First-principles data

crystal  symmetry  method  result
CsBiSSe  R3m  LDA  heat of formation -0.86 eV per atom
tetragonal Ge2Ni2U  I4/mmm  r²SCAN+SOC  net magnetic moment μ 0.06 μB/atom